Eu5Bi3 (P63/mcm, #193), substitutional K on the Eu site (K_Eu) (8-fold site), 1 out of 20 | GGA-PBEsol | cell parameter a: 9.449 Å | c-axis lattice parameter: 6.927 Å | average of the 8 shortest interatomic distances from the doping site: 3.479 Å | change in average atomic volume: 1.234 %
Zr2AlSi2, (100)-oriented slab, thickness t ≈ 8 Å (ordered-cell indices) | GGA-PBEsol | cell parameter a: 5.586 Å | lattice parameter b: 7.846 Å | average nearest-neighbor distance: 2.582 Å | vertical height h between the lowest and highest atoms: 6.207 Å
Y6TaO12 (R-3, #148), substitutional S on the O site (S_O) (next to 4 Y), x_S = 8.33% | r²SCAN | cell parameter a: 9.910 Å | c-axis lattice parameter: 9.363 Å | change in average atomic volume: 5.078 %
Co2NiCu3 (P3m1, #156), substitutional Fe on the Cu site (Fe_Cu) (site 1 of 6), x_Fe = 16.7% | r²SCAN | cell parameter a: 2.480 Å | average of the 12 shortest interatomic distances from the doping site: 2.529 Å | change in average atomic volume: 0.312 %
BaSi2 (P6/mmm), Cr substituting for Si, 1 in 24 | r²SCAN | cell parameter a: 4.135 Å | c-axis lattice parameter: 5.140 Å | average of the 3 shortest interatomic distances from the doping site: 2.462 Å | change in average atomic volume: 1.570 %
Zr4C2O (P-1, #2), substitutional B on the C site (B_C), 1 out of 10 | r²SCAN | cell parameter a: 3.289 Å | lattice parameter b: 5.696 Å | c-axis lattice parameter: 6.355 Å | average of the 6 shortest interatomic distances from the doping site: 2.339 Å | change in average atomic volume: 0.728 %
Ta (Im-3m, #229), substitutional Gd (Gd_Ta), 1 out of 32 | GGA-PBEsol | cell parameter a: 3.294 Å | average of the 8 shortest interatomic distances from the doping site: 2.921 Å | change in average atomic volume: 1.166 %
NiBiF5 (C2/c), Sn substituting for Bi, 1 in 4 | r²SCAN (remark: not the ground state) | cell parameter a: 9.084 Å | lattice parameter b: 6.593 Å | c-axis lattice parameter: 7.645 Å | average of the 7 shortest interatomic distances from the doping site: 2.233 Å | change in average atomic volume: -2.473 %
PtSi2 (Pnnm, #58) | r²SCAN | cell parameter a: 5.628 Å | lattice parameter b: 6.045 Å | c-axis lattice parameter: 2.818 Å
Ba2AgSbO6 (I4/m, #87) | r²SCAN | cell parameter a: 5.629 Å | c-axis lattice parameter: 9.214 Å | volumetric mass density: 6.828 g/cc | average nearest-neighbor distance: 2.156 Å | mean separation ⟨d⟩ between barium and its 8 closest neighbors: 2.821 Å
CoAu8 (I4/mmm, #139) | r²SCAN (remark: not the ground state) | cell parameter a: 8.782 Å | c-axis lattice parameter: 3.975 Å | volumetric mass density: 17.71 g/cc | average nearest-neighbor distance: 2.834 Å | minimum distance between any two atoms: 2.820 Å
ScNi2Ag (P4/mmm, #123), substitutional Lu on the Sc site (Lu_Sc), x_Lu = 12.5% | r²SCAN | cell parameter a: 3.983 Å | c-axis lattice parameter: 3.588 Å | average of the 12 shortest interatomic distances from the doping site: 2.762 Å | change in average atomic volume: 0.868 %